First-principles data

WC gives a substitutional iron impurity at the manganese site (Fe_Mn) in G-phase MnAl12 (1 out of 4) (remark: doubtful: it includes the strain energy of another functional's geometry) a substitution energy of 0.10 eV.
HSE06+D3 gives a freestanding sheet of Li2SeI6 (space group R-3) (3L) an electron affinity (EA) of 4.40 eV.
AM05 predicts that the (110) HfCrRuAl surface (space group F-43m) (11.0 Å thick) (remark: doubtful: it includes the strain energy of another functional's geometry) has a specific surface energy of 2.57 J/m2.
r2SCAN-L predicts that a substitutional tantalum impurity at the vanadium site (Ta_V) in VNi3Se4 (space group P-43m) (1 out of 4) (remark: doubtful: it includes the strain energy of another functional's geometry) has a substitution energy of 0.21 eV.